First-principles data

r2SCAN gives As2 Ca1 Sr1 Zn1 (space group Cmc21) ((100) plane strained biaxially by -0.8%) a strain energy of 0.919 meV per atom and a mean in-plane stress (negative in compression) of -0.740 GPa.